Simulation summary

## periodic (111) heterostructure of alternating B1-phase MgO and BeO layers, alternating layers 3 and 1 cation planes thick, mechanically free
r2SCAN+rVV10 results
remark: not checked against measurements; the rock-salt cell is probably only metastable
energy ΔE relative to a phase-separated mixture of 0.75 MgO (B1) and 0.25 BeO (B4): 264.8 meV per formula unit

## a (110) superlattice of rock-salt MgO and BeO, 3 and 1 cation planes in turn, stress-free
LDA results
remark: not checked against measurements
energy ΔE relative to a phase-separated mixture of 0.75 MgO (B1) and 0.25 BeO (B4): 263.8 meV per formula unit